Computed values

Compound & Symmetry & Case & Functional & Remark & Result \\
\hline
reaction Rh(CH2CHCHCH2)Cp(g) + 9 HCOOH(g) → Rh(s) + 18 CO(g) + 29/2 H2(g) & - & - & optB88-vdW//rev-vdW-DF2 & this method missed its lab check, putting depositions too far uphill & electronic reaction energy ΔEr 19.32 eV; Gibbs free energy of reaction at 200 °C and 1 bar partial pressure of each gas 0.70 eV; Gibbs free energy of reaction at 300 °C and 1 bar partial pressure of each gas -2.41 eV; Gibbs free energy of reaction at 400 °C and 1 bar partial pressure of each gas -5.53 eV \\
In2O3 & Ia-3 & bixbyite structure, shear on (011) along [1-11], other stress components relaxed & r²SCAN & - & strain perpendicular to the slip plane at a shear strain of 1.4% 0.0 %; strain perpendicular to the slip plane at a shear strain of 3.5% 0.0 %; strain perpendicular to the slip plane at a shear strain of 7% -0.1 %; strain perpendicular to the slip plane at a shear strain of 10.5% -0.2 %; strain perpendicular to the slip plane at a shear strain of 14% -0.3 %; strain perpendicular to the slip plane at a shear strain of 17.5% -0.5 % \\
TaN & P-62m & ε structure, shear loading along [0001] on (01-10), remaining stress components relaxed to zero & r²SCAN & past the first instability in r2SCAN & Cauchy shear stress τ under 21% shear deformation 31.0 GPa; Cauchy shear stress τ under 24.5% shear deformation 32.0 GPa; Cauchy shear stress τ under 28% shear deformation 31.6 GPa; Cauchy shear stress τ under 31.5% shear deformation 29.0 GPa \\
amorphous In-Ga-Zn-O (In:Ga:Zn = 2:1:3) & - & O atom (of a hydroxyl; neighbours Zn at 2.02 Å (which has 5 O), In at 2.17 Å (6 O), Zn at 2.18 Å (5 O); H at 0.981 Å; 0.98 Å from the defect) at interstitial H (charge +1; as a hydroxyl; nearest metals Zn at 2.4 Å, Ga at 2.4 Å, In at 2.4 Å, Zn at 2.6 Å and In at 2.7 Å) & r²SCAN with half a core hole & such values missed their lab check; a learned potential made the glass; includes a lasting rearrangement of the glass & O K-edge absorption onset shift relative to the same atom without the defect 2.37 eV; O K-edge XAS spectral centroid relative to that of the same atom in the absence of the defect 1.55 eV \\
gas-phase ligand-exchange reaction TaH(CH3)3Cl + BH3 → TaH2(CH3)3 + BH2Cl & - & - & collision-limit rate theory on ωB97M-V//ωB97X-D3(BJ) & not checked against measurements; no saddle was found, and the real rate may be far lower; the pair may be trapped as a complex & log10 of an upper bound on the high-pressure-limit rate coefficient in cm³ molecule⁻¹ s⁻¹ at 100 °C -18.8; log10 of an upper bound on the high-pressure-limit rate coefficient in cm³ molecule⁻¹ s⁻¹ at 200 °C -16.4; log10 of an upper bound on the high-pressure-limit rate coefficient in cm³ molecule⁻¹ s⁻¹ at 300 °C -14.9; log10 of an upper bound on the high-pressure-limit rate coefficient in cm³ molecule⁻¹ s⁻¹ at 400 °C -13.8 \\
bare AlN(10-10) & - & ordered monolayer of the phosphonic acid C12H27O3P (R-PO(OH)2 → RPO3H* + H*, R = dodecyl, H* on a surface anion), 4.32 molecules per nm², 2 per cell & BEEF-vdW on rev-vdW-DF2 geometries & not checked against measurements; protons moved, so the layer isn't quite the equation's product; the molecules pull a cation off the surface, and may etch it & reaction energy per molecule relative to the uncoated surface and gas-phase molecules (negative = favorable) -6.02 eV \\
polar Pca2_1 Hf0.5Zr0.5O2(001) slab between the O faces of two IrO2(100) electrodes shorted together & - & 8 cation planes thick, ordered alloy, rutile IrO2 strained to fit the film, abrupt single-domain model, polarization counted from cubic fluorite, with 1 O added for each outermost cation at its top interface, polarized away from the top interface, planes counted from the interface that the polarization points away from & r²SCAN+rVV10 & not checked against measurements; the film became distorted at an interface & layer-projected DOS at the Fermi energy, cation layer 1 0.030 per eV per cation; layer-projected DOS at the Fermi energy, cation layer 2 0.0024 per eV per cation; layer-projected DOS at the Fermi energy, cation layer 3 0.00026 per eV per cation; layer-projected DOS at the Fermi energy, cation layer 4 2.1e-05 per eV per cation; layer-projected DOS at the Fermi energy, cation layer 5 1.5e-05 per eV per cation; layer-projected DOS at the Fermi energy, cation layer 6 0.00015 per eV per cation \\
CH3CH2I(ads) → CH3CHI(ads) + H(ads) on acetylacetonate-covered Ru(0001) (2.5 ligands/nm²) & - & 1.59 nm² cell, acac: acetylacetonate & RPBE//rev-vdW-DF2 & the barrier may be too high, as the path starts above the reactants' lowest state; the clean surface's cell may differ in width; the clean surface's value is doubtful & ΔETS relative to the clean surface (gas-phase reference for both) 1.50 eV \\
amorphous-phase La2O3 & - & reaction La-O + HBr → La-Br + H-O of one molecule with one La-O bond, one bond selected for low product energy, r = 2.36 Å, CN(attacked La) = 6 O, CN(leaving O) = 3 La, angles to the bond at the leaving atom 105° and 114° & PBE0-D3(BJ) on r²SCAN+rVV10 geometries & a learned potential made the glass; the molecule falls apart with no barrier; the attacked bond doesn't fully break & calculated band gap Eg of the simulation cell (Γ point, product) 5.42 eV \\
Hf0.5Zr0.5O2 + 12.5 at.% Ga (cation basis), orthorhombic Pbca, antipolar, with 3.12% of O sites empty to balance the dopant charge & - & coherent with the (111) plane of the polar phase at -2% biaxial strain, in its own most stable orientation, one SQS supercell (Hf14Zr14Ga4O62) & r²SCAN+rVV10 & not checked against measurements & shortest edge length of the pseudo-cubic unit cell 4.972 angstrom; middle pseudocubic lattice parameter 5.018 angstrom; largest of the three pseudocubic cell lengths 5.188 angstrom \\
the gas-phase dissociative ionization e⁻ + Fe(acac)3 → Fe(acac)2 + acac⁺ (rearranged) + 2 e⁻ & - & acac: acetylacetonato & r²SCAN-D4//ωB97X-D3(BJ) & not checked against measurements & 0 K thermochemical threshold energy 10.88 eV \\
the gas-phase dissociative ionization e⁻ + Sb(NMe2)2 → Sb(NMe2) + NMe2⁺ (rearranged) + 2 e⁻ & - & - & CCSD(T)//ωB97X-D3(BJ) & not checked against measurements; a ground state's spin is unsure & 0 K thermochemical threshold energy 7.84 eV \\
hydroxylated α-Al2O3(0001), with 15.3 bridging OH per nm² & - & band of the bend of OH bonded to two Al (the 3rd highest in wavenumber of 3 such; 4 modes per cell) at the reacting site after the step O-H* + (O)2HfCl2* → (O)3HfCl* + HCl (earlier: HfCl4 binds at O-H and loses Cl as HCl, then the grafted group loses Cl as HCl to another O-H), 1.4 nm² cell & rev-vdW-DF2 & not checked against measurements; the product may have lower forms; less sure, as it couples to atoms that were held & IR band intensity per simulation cell (electric field along the surface normal) 49 km/mol \\
Ga2O3 with an amorphous structure & - & O atom (bonded to 3 Ga; 3.97 Å from the defect) (the lower in coupling of 2 such) at an O vacancy holding one H (charge -1; as H on metal; the missing O was bonded to 3 Ga; nearest metals Ga at 1.7 Å, Ga at 1.9 Å, Ga at 2.1 Å, Ga at 3.1 Å and Ga at 3.3 Å) & r²SCAN & such values missed their lab check; a learned potential made the glass; metals trap two of the electrons; includes a lasting rearrangement of the glass & ¹⁷O quadrupole coupling constant (C_Q) 5.29 MHz; η (EFG) 0.50 \\
Ti in place of Al at the NiAl(110) / TaN(0001) (WC-type, Ta-terminated) coincidence interface & - & 1 solute per 1.51 nm², 13:20 surface unit cell match, twist angle 16.1°, TaN strain 1.5% and -0.6% & PBEsol & not checked against measurements; an idealized interface, with no sites tried inside the TaN & impurity segregation energy at the most favourable site with respect to a substitutional lattice site in bulk NiAl (negative = exothermic) -0.15 eV \\
Os2Al3 & I4/mmm & freestanding 3.09-nm-thick (101)-oriented thin film, 51-layer slab, Al-terminated on both sides, outermost Al–Al interlayer spacing 0.59 Å before relaxation, transport along [010] at 300 K, projected onto atomic spheres & r²SCAN & magnetic here, unlike the bulk, perhaps spuriously; functionals differ widely on its moments & fraction of the ballistic conductance carried by layer 43 from the top (Os) 4.0 %; fraction of the ballistic conductance carried by layer 44 from the top (Os) 4.3 %; fraction of the ballistic conductance carried by layer 45 from the top (Al) 0.4 %; fraction of the ballistic conductance carried by layer 46 from the top (Al) 0.2 %; fraction of the ballistic conductance carried by layer 47 from the top (Al) 0.4 %; fraction of the ballistic conductance carried by layer 48 from the top (Os) 3.1 % \\